[HSE06] Pd6CuAs [I4/mmm], (100) surface, 10.1 Å film: calculated bandgap = 0.00 eV
[PET-OMat-S (machine-learned potential)] vanadium zinc aluminum carbide (V4ZnAlC2) [P-6m2, no. 187]: minimum optical phonon frequency ω_min at the Γ point (imaginary modes negative) = 94.25 cm⁻¹
[MACE-MPA-0 (machine-learned potential)] Cs2GeCl5Br [I4mm, no. 107]: atomic volume = 34.6 A^3/atom
[MS2] BiInSb2Te6, sheet (remark: doubtful): ionization energy = 5.13 eV